First-principles data

crystal & space group & system & theory & remark & result \\
\hline
TiCu & P-6m2 & - & optB88-vdW & - & density of states within about 0.4 eV of the Fermi level 1.083 states/eV per atom \\
MoTaTe4 & P-6m2 & Sb(Mo), 1 in 4 & rev-vdW-DF2 & doubtful: the cells may differ in a second way, such as a distortion that only some of them made, so their differences needn't come from the stated change & density of states within about 0.4 eV of the Fermi level 0.633 states/eV per atom \\
ordered Zr1.5Ti0.5N & Amm2 & Ta(Zr) (site 2 of 2), 1 in 12 & PBE & - & density of states within about 0.4 eV of the Fermi level 0.518 states/eV per atom \\
Ti2ZrNbSi8 & Cm & Sb substituting for Si (site 3 of 6), 1 in 32 & r²SCAN & - & density of states within about 0.4 eV of the Fermi level 0.353 states/eV per atom \\
epsilon-Ti2N & - & Vac(N)^×, 24-atom cell & PBE & - & density of states within about 0.4 eV of the Fermi level 0.636 states/eV per atom \\
Nb2C & P-3m1 & N(C), under -1% of biaxial strain in the (0001) plane, 11.1% N & PBEsol & - & density of states within about 0.4 eV of the Fermi level 0.464 states/eV per atom \\
PtAs & P6_3/mmc & Ge(As), 6.25% Ge & r2SCAN+rVV10 & - & density of states within about 0.4 eV of the Fermi level 0.480 states/eV per atom \\
rock-salt NbC & Fm-3m & Ta substituting for Nb, 1 in 16 & r²SCAN & - & density of states within about 0.4 eV of the Fermi level 0.350 states/eV per atom \\
NiAs-type CrTe(11-20) & - & 8.1 Å film & PBEsol & - & density of states within about 0.4 eV of the Fermi level 0.671 states/eV per atom; spin polarisation near the Fermi level 36.56 %; largest spin moment on one atom 3.381 μB \\
Nb4W4Al23Zn & I4/mmm & - & PBEsol & - & density of states within about 0.4 eV of the Fermi level 0.351 states/eV per atom \\
Mo4Cr4CN7 & P3m1 & - & PBEsol & doubtful & density of states within about 0.4 eV of the Fermi level 0.577 states/eV per atom \\
ordered FeS0.25Te0.75 & Fmm2 & - & PBE & - & density of states within about 0.4 eV of the Fermi level 0.777 states/eV per atom; spin polarisation near the Fermi level 2.32 %; largest spin moment on one atom 1.808 μB \\
Y2RhZn & P4/mmm & neutral Y-on-Zn antisite, 32-atom cell & PBE & - & density of states within about 0.4 eV of the Fermi level 0.760 states/eV per atom \\
Zr2AlN & P63/mmc & In substituting for Al, 1 in 8 & LDA & - & density of states within about 0.4 eV of the Fermi level 0.376 states/eV per atom \\
Fe6Co4NiPt & C2/m & - & PBEsol & - & density of states within about 0.4 eV of the Fermi level 1.040 states/eV per atom; spin polarisation near the Fermi level -51.49 %; largest spin moment on one atom 2.626 μB \\
ordered Ta0.25Nb0.75N & P-6m2 & Vac(Nb)^× (site 1 of 2), 32-atom cell & PBEsol & - & density of states within about 0.4 eV of the Fermi level 0.262 states/eV per atom \\
RuRh & C2/m & - & LAK & - & density of states within about 0.4 eV of the Fermi level 1.139 states/eV per atom \\
IrNiCuAl3 & P4mm & Al(Ni)^×, 24-atom cell & PBE & - & density of states within about 0.4 eV of the Fermi level 0.324 states/eV per atom \\
Ni3Cu3Sb2 & P-4m2 & Ge(Sb) (next to 8 Cu and 4 Ni), 1 in 8 & PBEsol & - & density of states within about 0.4 eV of the Fermi level 0.532 states/eV per atom \\
TiPd3Si3Ge & Pm & - & r²SCAN & - & density of states within about 0.4 eV of the Fermi level 0.448 states/eV per atom \\
ZrTi3Si4 & Pm & neutral Zr-on-Ti antisite (site 2 of 3), 32-atom cell & PBEsol & - & density of states within about 0.4 eV of the Fermi level 0.377 states/eV per atom \\
VAl & P4/mmm & Ga(Al), 25% Ga & PBEsol & - & density of states within about 0.4 eV of the Fermi level 0.729 states/eV per atom \\
HfTiSiGe & Pmmm & Ga substituting for Ge, 12.5% Ga & PBEsol & - & density of states within about 0.4 eV of the Fermi level 0.589 states/eV per atom \\
NbMo3S8 & Pmm2 & P(S) (site 3 of 4), 12.5% P & r²SCAN & doubtful & density of states within about 0.4 eV of the Fermi level 0.379 states/eV per atom \\
D019 WIr3 & - & Mo(W), 1 in 6 & PBEsol & - & density of states within about 0.4 eV of the Fermi level 0.564 states/eV per atom \\
SnSi3C2Ge2 & Pmm2 & - & PBEsol & - & density of states within about 0.4 eV of the Fermi level 0.249 states/eV per atom \\
Co2SiO4 & Fd-3m & neutral Si vacancy, 28-atom cell & PBE & - & density of states within about 0.4 eV of the Fermi level 0.386 states/eV per atom; spin polarisation near the Fermi level -50.75 %; net spin moment of the cell 12.01 μB; largest spin moment on one atom 2.512 μB \\
rutile IrO2 & - & O(i)^×, 24-atom cell & r2SCAN+rVV10 & - & density of states within about 0.4 eV of the Fermi level 0.468 states/eV per atom \\
WN & P6_3mc & - & PBE & - & density of states within about 0.4 eV of the Fermi level 0.670 states/eV per atom \\
PtSn4 & Ccce & Pd(Pt), 16.7% Pd & PBEsol & - & density of states within about 0.4 eV of the Fermi level 0.395 states/eV per atom \\
C11b Hf2Cu & - & H(i)^×, under -0.8% of biaxial strain in the (001) plane, 27-atom cell & rev-vdW-DF2 & - & density of states within about 0.4 eV of the Fermi level 0.577 states/eV per atom \\
Na2Ti2Sb2O & I4/mmm & Vac(Na)^×, 35-atom cell & r2SCAN+rVV10 & doubtful: the average over energy may be far from the value at the Fermi level itself, and can even change the other way & density of states within about 0.4 eV of the Fermi level 0.456 states/eV per atom \\